Crystal  Method  Remark  Result
SbTi in contact with a-HfO<sub>2</sub>  r²SCAN  a learned potential made the glass  vacuum work function of the separated metal slab 3.87 eV; unrelaxed work of adhesion 1.21 J/m2
bilayer with BiOCl on top of WSSe  r2SCAN+rVV10 with HSE06 band edges  -  CBO (BiOCl relative to WSSe) -1.36 eV
tetragonal BaO<sub>2</sub>(001) on top of rock-salt LiF(100)  r2SCAN+rVV10 with HSE06 band edges  -  VBO (BaO<sub>2</sub> relative to LiF) 3.82 eV; CBO (BaO<sub>2</sub> relative to LiF) -4.17 eV
monolayer ZrS3 on Ag(111)  r2SCAN+rVV10 with HSE06 band edges  this method failed a lab check: a barrier's change between two contacts, against spectra  n-type Schottky barrier 0.0464 eV; p-type Schottky barrier 1.98 eV